Simulation summary

[r2SCAN] amorphous In-Ga-Zn oxide (In:Ga:Zn = 1:4:1), In atom (bonded to 5 O at 2.06 to 2.26 Å), defect-free, quenched sample 5 (remark: such values missed their lab check, which had only other elements; a learned potential made the glass): quadrupole coupling C_Q of ¹¹⁵In = 318 MHz, field-gradient asymmetry η = 0.42
[LAK on r2SCAN geometries] amorphous In-Zn oxide (In:Zn = 2:1), In atom (bonded to 5 O; to 6 O without the defect; 2.15 Å from the defect) at an O vacancy (charge +2; the missing O was bonded to 2 In and 1 Zn; nearest metals Zn at 1.5 Å, In at 2.1 Å, Zn at 2.7 Å, In at 2.9 Å and Zn at 3.1 Å) (remark: such values missed their lab check, which had only other elements; a learned potential made the glass): quadrupole coupling C_Q of ¹¹⁵In = -239 MHz
[HSE06 on r2SCAN geometries] In-Ga-O in the amorphous phase (In:Ga at. ratio 2:1), In atom (bonded to 6 O; 3.92 Å from the defect) at interstitial H (charge -1; as H on metal; nearest metals In at 1.8 Å, Ga at 2.5 Å, Ga at 2.8 Å, Ga at 2.9 Å and Ga at 3.0 Å) (remark: such values missed their lab check, which had only other elements; a learned potential made the glass; usually not the lowest form at this charge; includes a lasting rearrangement of the glass): quadrupole coupling C_Q of ¹¹⁵In = -195 MHz
[HSE06 on r2SCAN geometries] amorphous In-Ga oxide (In:Ga = 1:1), In atom (bonded to 6 O; 3.64 Å from the defect) at an O vacancy holding two H (charge +2; as one H on metal and a hydroxyl; the missing O was bonded to 3 In and 1 Ga; nearest metals In at 2.0 Å, In at 2.2 Å, Ga at 2.4 Å, In at 2.8 Å and In at 3.8 Å) (remark: such values missed their lab check, which had only other elements; a learned potential made the glass): quadrupole coupling C_Q of ¹¹⁵In = -313 MHz
[r2SCAN] In-Ga-O in the amorphous phase (In:Ga at. ratio 1:2), In atom (bonded to 5 O; to 6 O without the defect; 2.49 Å from the defect) at an O vacancy (charge +2; the missing O was bonded to 2 In and 1 Ga; nearest metals In at 2.1 Å, Ga at 2.2 Å, In at 2.5 Å, In at 2.9 Å and In at 3.1 Å) (remark: such values missed their lab check, which had only other elements; a learned potential made the glass; includes a lasting rearrangement of the glass): quadrupole coupling C_Q of ¹¹⁵In = 321 MHz, field-gradient asymmetry η = 0.55
[HSE06 on r2SCAN geometries] amorphous In-Ga-Zn oxide (In:Ga:Zn = 3:2:1), In atom (bonded to 5 O; 2.70 Å from the defect) at interstitial H (charge -1; as H on metal; nearest metals Zn at 1.8 Å, In at 1.8 Å, In at 2.7 Å, Zn at 3.3 Å and Zn at 3.3 Å) (remark: such values missed their lab check, which had only other elements; a learned potential made the glass; usually not the lowest form at this charge): quadrupole coupling C_Q of ¹¹⁵In = 212 MHz
[LAK on r2SCAN geometries] In-Zn-O in the amorphous phase (In:Zn at. ratio 1:3), In atom (bonded to 5 O; 2.96 Å from the defect) at interstitial H (charge +1; as a hydroxyl; nearest metals Zn at 2.4 Å, Zn at 2.4 Å, Zn at 2.5 Å, Zn at 2.5 Å and In at 3.0 Å) (remark: such values missed their lab check, which had only other elements; a learned potential made the glass; includes a lasting rearrangement of the glass): quadrupole coupling C_Q of ¹¹⁵In = -275 MHz
[LAK on r2SCAN geometries] amorphous In-Zn oxide (In:Zn = 5:1), In atom (bonded to 5 O and 1 H; to 6 O without the defect; 2.29 Å from the defect) at an O vacancy holding one H (charge +1; as H on metal; the missing O was bonded to 4 In; nearest metals In at 2.0 Å, In at 2.4 Å, In at 2.5 Å, In at 2.7 Å and Zn at 3.1 Å) (remark: such values missed their lab check, which had only other elements; a learned potential made the glass): quadrupole coupling C_Q of ¹¹⁵In = 225 MHz
[r2SCAN] In-Ga-O in the amorphous phase (In:Ga at. ratio 1:5), In atom (bonded to 6 O; 3.60 Å from the defect) at interstitial H (charge -1; as H on metal; nearest metals Ga at 1.5 Å, In at 2.3 Å, Ga at 2.3 Å, Ga at 3.5 Å and Ga at 3.5 Å) (remark: such values missed their lab check, which had only other elements; a learned potential made the glass; usually not the lowest form at this charge; includes a lasting rearrangement of the glass): quadrupole coupling C_Q of ¹¹⁵In = 254 MHz, field-gradient asymmetry η = 0.55
[LAK on r2SCAN geometries] In-Ga-O in the amorphous phase (In:Ga at. ratio 3:1), In atom (bonded to 5 O; to 6 O without the defect; 2.45 Å from the defect) at an O vacancy holding two H (charge 0; as two H on metals; the missing O was bonded to 3 In and 1 Ga; nearest metals In at 2.1 Å, Ga at 2.2 Å, In at 2.3 Å, In at 2.4 Å and In at 3.3 Å) (remark: such values missed their lab check, which had only other elements; a learned potential made the glass): quadrupole coupling C_Q of ¹¹⁵In = -237 MHz
[r2SCAN] amorphous multicomponent oxide with In, Ga and Zn cations in a mole ratio of 1:3:6, In atom (with a share of the trapped electrons; neighbours O at 2.07, 2.18, 2.27 and 2.44 Å; nearest metal Ga at 2.59 Å; 2.16 Å from the defect) at an O vacancy holding one H (charge -1; as H on metal; the missing O was bonded to 1 In, 1 Ga and 2 Zn; nearest metals Zn at 1.9 Å, Zn at 2.0 Å, Ga at 2.0 Å, In at 2.2 Å and Zn at 2.8 Å) (remark: such values missed their lab check, which had only other elements; a learned potential made the glass; it may ionize in a larger cell; metals trap two of the electrons, and in HSE06 such forms are almost never as stable as charge +1; the sign means little, as η is near 1): quadrupole coupling C_Q of ¹¹⁵In = 366 MHz, field-gradient asymmetry η = 0.86
[LAK on r2SCAN geometries] amorphous multicomponent oxide with In, Ga and Zn cations in a mole ratio of 1:3:2, In atom (neighbours O at 2.08, 2.09, 2.10, 2.17, 2.38 and 2.39 Å; nearest metal Zn at 2.94 Å; 2.59 Å from the defect) at interstitial H (charge +1; as a hydroxyl; nearest metals Zn at 2.3 Å, In at 2.6 Å, Ga at 2.8 Å, Zn at 2.9 Å and Ga at 2.9 Å) (remark: such values missed their lab check, which had only other elements; a learned potential made the glass; includes a lasting rearrangement of the glass): quadrupole coupling C_Q of ¹¹⁵In = -112 MHz, field-gradient asymmetry η = 0.55
[LAK on r2SCAN geometries] In2O3 in the amorphous phase, In atom (with a share of the trapped electrons; neighbours O at 2.14, 2.22, 2.22 and 2.29 Å; nearest metal In at 3.04 Å; 1.91 Å from the defect) at an O vacancy (charge 0; the missing O was bonded to 4 In; nearest metals In at 1.9 Å, In at 2.0 Å, In at 2.4 Å, In at 2.5 Å and In at 3.6 Å) (remark: such values missed their lab check, which had only other elements; a learned potential made the glass; it may ionize in a larger cell): quadrupole coupling C_Q of ¹¹⁵In = -270 MHz, field-gradient asymmetry η = 0.59
[HSE06 on r2SCAN geometries] amorphous In-Ga-Zn oxide (In:Ga:Zn = 1:1:2), In atom (neighbours O at 2.08, 2.11, 2.17, 2.18, 2.26 and 2.28 Å; nearest metal In at 3.09 Å; 2.71 Å from the defect) at interstitial H (charge +1; as a hydroxyl; nearest metals In at 2.7 Å, In at 2.8 Å, Zn at 2.9 Å, Zn at 2.9 Å and Ga at 3.1 Å) (remark: such values missed their lab check, which had only other elements; a learned potential made the glass): quadrupole coupling C_Q of ¹¹⁵In = -107 MHz, field-gradient asymmetry η = 0.53
[HSE06 on r2SCAN geometries] amorphous multicomponent oxide with In, Ga and Zn cations in a mole ratio of 10:1:1, In atom (bonded to 5 O at 2.11 to 2.26 Å), undefected host, quenched structure no. 5 (remark: such values missed their lab check, which had only other elements; a learned potential made the glass): quadrupole coupling C_Q of ¹¹⁵In = 155 MHz
[LAK on r2SCAN geometries] amorphous multicomponent oxide with In, Ga and Zn cations in a mole ratio of 4:1:1, In atom (neighbours O at 2.04, 2.04, 2.07, 2.33 and 2.48 Å; nearest metal In at 3.25 Å; 2.59 Å from the defect) at an O vacancy (charge +2; the missing O was bonded to 4 In; nearest metals In at 2.0 Å, In at 2.6 Å, In at 2.6 Å, In at 2.7 Å and In at 3.6 Å) (remark: such values missed their lab check, which had only other elements; a learned potential made the glass; includes a lasting rearrangement of the glass): quadrupole coupling C_Q of ¹¹⁵In = 317 MHz, field-gradient asymmetry η = 0.61
[LAK on r2SCAN geometries] amorphous multicomponent oxide with In, Ga and Zn cations in a mole ratio of 2:1:2, In atom (bonded to 4 O; 3.79 Å from the defect) at interstitial H (charge -1; as H on metal; nearest metals Zn at 1.6 Å, In at 2.1 Å, In at 2.6 Å, In at 3.0 Å and In at 3.4 Å) (remark: such values missed their lab check, which had only other elements; a learned potential made the glass; usually not the lowest form at this charge): quadrupole coupling C_Q of ¹¹⁵In = 209 MHz
[r2SCAN] amorphous multicomponent oxide with In, Ga and Zn cations in a mole ratio of 1:2:1, In atom (bonded to 6 O at 2.10 to 2.35 Å), undefected host, quenched structure no. 5 (remark: such values missed their lab check, which had only other elements; a learned potential made the glass): quadrupole coupling C_Q of ¹¹⁵In = -200 MHz, field-gradient asymmetry η = 0.64
[r2SCAN] amorphous multicomponent oxide with In, Ga and Zn cations in a mole ratio of 5:1:3, In atom (bonded to 6 O; 2.60 Å from the defect) at interstitial H (charge +1; as a hydroxyl; nearest metals Zn at 2.4 Å, Zn at 2.5 Å, Zn at 2.5 Å, In at 2.6 Å and In at 2.7 Å) (remark: such values missed their lab check, which had only other elements; a learned potential made the glass; the structure isn't a minimum in HSE06; includes a lasting rearrangement of the glass): quadrupole coupling C_Q of ¹¹⁵In = -176 MHz, field-gradient asymmetry η = 0.60
[LAK on r2SCAN geometries] amorphous multicomponent oxide with In, Ga and Zn cations in a mole ratio of 5:1:6, In atom (bonded to 5 O; to 6 O without the defect; 3.40 Å from the defect) at interstitial H (charge -1; as a hydroxyl; nearest metals Zn at 2.6 Å, In at 2.7 Å, Ga at 2.8 Å, In at 2.9 Å and In at 2.9 Å) (remark: such values missed their lab check, which had only other elements; a learned potential made the glass; it may ionize in a larger cell; metals trap two of the electrons, and in HSE06 such forms are almost never as stable as charge +1): quadrupole coupling C_Q of ¹¹⁵In = 231 MHz
[r2SCAN] In-Zn-O in the amorphous phase (In:Zn at. ratio 1:5), In atom (bonded to 4 O and 1 H; to 5 O without the defect; 2.34 Å from the defect) at an O vacancy holding two H (charge +2; as one H on metal and a hydroxyl; the missing O was bonded to 2 In and 2 Zn; nearest metals Zn at 1.8 Å, In at 2.4 Å, In at 2.4 Å, Zn at 2.8 Å and Zn at 3.6 Å) (remark: such values missed their lab check, which had only other elements; a learned potential made the glass): quadrupole coupling C_Q of ¹¹⁵In = -239 MHz, field-gradient asymmetry η = 0.45
[HSE06 on r2SCAN geometries] amorphous multicomponent oxide with In, Ga and Zn cations in a mole ratio of 3:1:1, In atom (bonded to 6 O at 2.09 to 2.58 Å), undefected host, quenched structure no. 8 (remark: such values missed their lab check, which had only other elements; a learned potential made the glass): quadrupole coupling C_Q of ¹¹⁵In = 169 MHz
[r2SCAN] amorphous multicomponent oxide with In, Ga and Zn cations in a mole ratio of 2:1:3, In atom (bonded to 5 O; to 6 O without the defect; 2.20 Å from the defect) at an O vacancy holding one H (charge -1; as H on metal; the missing O was bonded to 2 In, 1 Ga and 1 Zn; nearest metals In at 1.8 Å, In at 2.2 Å, Ga at 2.4 Å, Zn at 2.8 Å and Zn at 3.4 Å) (remark: such values missed their lab check, which had only other elements; a learned potential made the glass; it may ionize in a larger cell; metals trap two of the electrons, and in HSE06 such forms are almost never as stable as charge +1; includes a lasting rearrangement of the glass): quadrupole coupling C_Q of ¹¹⁵In = 232 MHz, field-gradient asymmetry η = 0.80
[HSE06 on r2SCAN geometries] In-Zn-O in the amorphous phase (In:Zn at. ratio 1:2), In atom (with a share of the trapped electrons; neighbours O at 2.15, 2.16, 2.21, 2.34 and 2.35 Å; nearest metal In at 2.86 Å; 2.86 Å from the defect) at interstitial H (charge -1; as a hydroxyl; nearest metals Zn at 2.2 Å, Zn at 2.2 Å, Zn at 2.6 Å, In at 2.7 Å and In at 2.9 Å) (remark: such values missed their lab check, which had only other elements; a learned potential made the glass; it may ionize in a larger cell; metals trap two of the electrons, and in HSE06 such forms are almost never as stable as charge +1): quadrupole coupling C_Q of ¹¹⁵In = 123 MHz, field-gradient asymmetry η = 0.48